DFT results

Q: What does r2SCAN+rVV10 give for ScMgSb (space group P4/nmm)?
A: The crystallographic density D$_{x}$ is 4.62 g cm⁻³, the energy relative to competing phases is 102 meV atom⁻¹, the cohesive energy of the solid is 3.59 eV per atom and the DOS(E$_{F}$) is 0.37 per eV per atom.

Q: What does DFT (r2SCAN) give for the (0001) facet of CHf$_{2}$Po (space group P6$_{3}$/mmc)?
A: The surface energy γ is 0.53 J/m^2.